When bis(cyclopentadienyl)ruthenium adsorbed on pristine C54-TiSi$_{2}$(001) (1.57 nm² supercell) is calculated with r2SCAN+rVV10 (remark: includes a rearrangement of the surface; the adsorbed molecule has a nearly broken bond; the slab has a lower form), the shortest distance from the molecule's Ru to the surface's Si is 2.34 Å, the shortest distance from the molecule's H to the surface's Ti is 1.90 Å, the shortest distance from the molecule's C to the surface's Ti is 2.36 Å, the elongation of the molecule's most stretched Ru-C bond on adsorption is 84 % and the net Bader charge of the adsorbed molecule is -0.99 e.